Simulation summary

H-terminated Si(110) (one H per top Si atom) with 4.8 H per nm² replaced by I (A = 1.25 nm² per surface cell) was studied in r2SCAN+rVV10 (remark: from a provisional projection), where its average back-bond ICOHP to Si before surface modification (bonds that stay intact, surface Si that receives 1 added I) equals -5.56 eV and its mean ICOHP of the intact Si–Si back bonds after modification, for surface Si bonded to 1 added I equals -5.57 eV.